GaInO4Zn (P2/m, monoclinic), H–O defect pair (H_{i}–O_{i}), Ga and Zn ordered in rows, charge 0, spin 1/2, about C1 symmetry, nucleus: Zn with 5 O at 1.96 to 2.05 Å, 2.05 Å from the atom with the most spin by r2SCAN on HSE06 geometries (remark: this charge is never the stable one) → zinc-67 nuclear quadrupole coupling constant (NQCC) -15.7 MHz, spin-up minus spin-down electron count in the atom's Voronoi cell 0.004 electrons
alpha-quartz SiO2 (P3221), B on Si's site next to interstitial K, charge 0, C1 symmetry, local vibrational mode: the 2nd highest of 2, in a phonon gap by RPBE at r2SCAN's lattice (remark: its lab check passed, but had no case like this; the structure may be metastable in r2SCAN; may lie within the host's longitudinal optical band) → harmonic wavenumber 876 cm⁻¹
bare Ru(0001), reaction RuCp2 → C10H9Ru* + H* (by C-H scission; RuCp2 = bis(cyclopentadienyl)ruthenium) at a full inhibitor layer of (dimethylamino)trimethylsilane (bound by SiMe3(NMe2) → SiC5H14N* + ½ H2; 1.9 per nm²), less one molecule per cell,, 1.57 nm² cell, gas at 10 Pa by transition-state theory on rev-vdW-DF2//r2SCAN+rVV10 (remark: not checked against measurements; other bonds change too; the inhibitors move aside, over an unknown barrier; with estimated vibrations) → log10 of the rate constant of the reverse reaction in s⁻¹ at 250 °C 8.9, log10 of the probability of reaction per gas-surface collision at 250 °C 0.0
monoclinic HfO2, Cu substituting for Hf, spin-polarized, total moment 2 μB at charge state -1 and 1 μB at charge state -2, not the lowest-energy structure but a metastable one at charge state -2 by r2SCAN (remark: the spin is unsure; the host also self-traps holes; such barriers missed their lab check, and real ones can be far lower) → non-radiative hole-capture barrier by Marcus theory, starting from charge state -2 0.15 eV